Simulation summary

Compound, Case, Theory, Remark, NQCC C_Q for ¹⁷O [MHz]
a-InGaZnO4 (cooling rate 270 K/ps), "O atom (bonded to 2 Ga; 2.50 Å from the defect) at interstitial H (charge -1; as H on metal; nearest metals In at 1.8 Å, In at 2.8 Å, Zn at 3.1 Å, Ga at 3.1 Å and Zn at 3.3 Å)", HSE06 on r²SCAN geometries, "such values missed their lab check; a learned potential made the glass; usually not the lowest form at this charge; the sign means little, as η is near 1", 5.27